DFT results

r2SCAN+rVV10//rev-vdW-DF2 run on NH3* on Ru(0001) bearing 3.1 pre-adsorbed N,N′-dimethylacetamidinate (Me-amd) ligands per nm², 1.59 nm² cell, Me-amd: N,N'-dimethylacetamidinate (remark: the same calculation in rev-vdW-DF2 missed its lab check on clean surfaces; the clean surface's cell may differ in width) finished: change in adsorbate binding energy from the clean surface (positive = weakened, negative = strengthened) = 0.60 eV
r2SCAN+rVV10//rev-vdW-DF2 run on Rh(EtCp)(cod) adsorbed on Rh(211) precovered with 7.9 O per nm², 1.78 nm² cell, cod: 1,5-cyclooctadiene (remark: the same calculation in rev-vdW-DF2 missed its lab check on clean surfaces; an adsorbate's ring lies on the surface, and has nearly left its metal; an adsorbed state may be short-lived; the clean surface was searched harder than the layer; the slab's lower magnetic state isn't used; it binds differently on the clean surface) finished: change in adsorbate binding energy from the clean surface (positive = weakened, negative = strengthened) = 2.01 eV
rev-vdW-DF2 run on HCO adsorbed on Mo(110) precovered with 1.1 PhMe per nm², 1.75 nm² cell (remark: this method missed its lab check on clean surfaces; the clean surface's cell may differ in width) finished: change in adsorbate binding energy from the clean surface (positive = weakened, negative = strengthened) = -0.01 eV